TaW2Si6 [C222]
functional: r²SCAN
electron-phonon mass enhancement parameter λ: 0.306
electron MFP at 300 K: 7.574 nm

YAgGe2S4 [P2/m]
functional: HSE
formation energy: -0.75 eV atom⁻¹

ScGe2 [Cmcm], (001) biaxial strain, ε = +2%
functional: r²SCAN
remark: without LO-TO splitting
maximum zone-center phonon frequency (no LO-TO splitting): 263 1/cm

GeSi6C [R3m], +1.6% uniaxial deformation along [1-100]
functional: HSE
energy relative to the unstrained structure: 2.389 meV/atom
uniaxial tensile stress (negative in compression): 2.673 GPa

AgIr2CuAl4 [P4mm]
functional: GGA-PBEsol
formation energy: -0.52 eV atom⁻¹

Na2HgBrCl3 [Amm2]
functional: r²SCAN
average bond length from Cl to its 4 closest atoms: 2.777 Å

LaCoH6 [R-3m], -1.5% (0001) biaxial strain, out-of-plane dimension fixed
functional: r²SCAN
energy relative to the unstrained structure: 2.479 meV/atom
average of the two in-plane principal stresses (tension taken as positive): -3.244 GPa

CeAg2Ga [Fm-3m]
functional: r²SCAN
average DOS within approximately ±0.2 eV of the Fermi level: 0.621 states/eV per atom
avg. Fermi velocity vF: 3.613 10⁵ m/s
electron spin polarization in an energy window around EF: 41.55 %
Hill-averaged shear modulus GH: 6.94 GPa
modulus of elasticity (Hill average): 20.19 GPa
elastic constant C11: 90.35 GPa

In2AlBN4 [I-4], +2% uniaxial strain along [110], other dimensions held
functional: HSE
theoretical direct band gap: 2.488 eV

Sc3In2Al2N7 [R-3m], +2% biaxial strain in the (0001) plane
functional: HSE
lattice parameter along the a axis: 3.181 Å
c: 53.17 Å
density: 5.521 g/cm^3
mean distance to the closest neighbouring atom: 2.211 Å
shortest bond length from In to its first coordination sphere: 2.287 Å
distance from In to its farthest first-shell neighbor: 2.311 Å

Mo4GeSi7 [Pmm2]
functional: DFT-LDA
volume: 13.3 Å³ per atom

CaZnOS [P63mc], +0.75% uniaxial strain along [11-20]
functional: r²SCAN
average strain perpendicular to the loading direction: -0.234 %